DFT (PBEsol) run on TiRuP (No. 189) finished: density of states within about 0.2 eV of the Fermi level = 0.750 states/eV per atom